DFT results

With HSE12, we obtain for the (1 0 0) surface of orthorhombic YCuO3 in Pnma (6.2 Å film) a valence band maximum below the vacuum level of 7.18 eV. With DFT (LDA), we obtain for a neutral Ba vacancy defect in cubic Ba2LuBiO6 in Fm-3m (30-atom cell, from the pure elements) (remark: doubtful: it includes the strain energy of another functional's geometry) a formation energy of 9.55 eV. Calculations on the (0 1 0) surface of monoclinic BaGaTaO5 in C2/c (9.4 Å film) with DFT-HSE06 yield a CBM depth below vacuum of 3.31 eV. Calculations on tetragonal Cs2TeCl4Br2 in I4/mmm with DFT-r2SCAN yield a unit-cell parameter a of 7.660 Å and a c lattice constant of 10.59 Å. Calculations on a neutral Fe antisite on the Ni site in tetragonal MoFeRhNi in I-4m2 (36-atom cell) with DFT-r2SCAN (remark: doubtful) yield an average DOS within approximately ±0.4 eV of the Fermi level of 0.668 states/eV per atom, a degree of spin polarisation around EF of -21.96 %, a cell spin magnetic moment of 25.08 μB and a maximum site-projected spin moment of 2.883 μB. With PBEsol+U, we obtain for the (0 1 0) surface of monoclinic ordered Zr0.5Ti0.5O2 in P2/c (5.1 Å film) a CBM depth below vacuum of 3.99 eV. Calculations on a neutral Zn vacancy (site 3 of 3) in Ca2Zn4InGa3 in P-4m2 (30-atom cell) with DFT-r2SCAN yield an average DOS within approximately ±0.4 eV of the Fermi level of 0.352 states/eV per atom. Calculations on Pb incorporated on the Bi sublattice in a sheet of Bi2Sb2S3Te3 (1 in 4) with DFT-PBEsol (remark: doubtful) yield a WF of 5.30 eV. With DFT-r2SCAN, we obtain for the (0 1 0) surface of orthorhombic selenium in Cmcm (7.8 Å film) (remark: doubtful) an average DOS within approximately ±0.2 eV of the Fermi level of 0.489 states/eV per atom. Calculations on Sb substituting for Te in Pd7SnP2Te2 in I4/mmm (1 in 4) with DFT-HSE06 (remark: doubtful: the average over energy may be far from the value at the Fermi level itself, and can even change the other way) yield an average DOS within approximately ±0.4 eV of the Fermi level of 0.303 states/eV per atom. With DFT-PBEsol, we obtain for cubic TiMnFeCo in F-43m an average DOS within approximately ±0.2 eV of the Fermi level of 0.645 states/eV per atom, a Fermi velocity averaged over the Fermi surface of 1.715 10⁵ m/s, a degree of spin polarisation around EF of 69.89 %, a shear modulus (VRH average) of 92.96 GPa, a Young's modulus E in the Hill approximation of 243.0 GPa and an elastic stiffness constant C11 of 306.0 GPa. Measurements on bulk FeAsSe (arsenopyrite type, P21/c) find a band gap of 0.6 eV (ceramic, thermal gap, from resistivity at 600-900 K, resistivity vs temperature). With HLE16, we obtain for the (0 1 0) surface of arsenopyrite-type FeAsSe (11.6 Å film) (remark: doubtful: the gap is so narrow that the bands may be crossed or inverted) a calculated energy band gap of 0.07 eV.